DFT results

Formula & System & Method & ∫(ρ↑ − ρ↓) dV over the atom's Voronoi cell [electrons] \\
\hline
Si-I & substitutional Te dopant adjacent to a Si vacancy, charge -1, spin 1/2, about Cs symmetry, nucleus: Si with 4 Si at 2.36 to 2.41 Å, 2.41 Å from the atom with the most spin, mean of 2 alike & r2SCAN on HSE06 geometries & 0.053 \\